Calculated properties

NbIr(100) slab (Pmma), d_slab = 13.7 Å | rev-vdW-DF2 (remark: doubtful: it includes the strain energy of another functional's geometry) | surface energy: 2.53 J/m2
Ti₆C₃O₂(110) slab (C2/m), d_slab = 8.7 Å | MACE-MPA-0 (machine-learned potential) | surface energy: 2.64 J/m2